Computed values

We ran HSE06 on Na2S (space group Pnma) and found that its calculated smallest direct band-gap energy Eg,dir is 3.28 eV.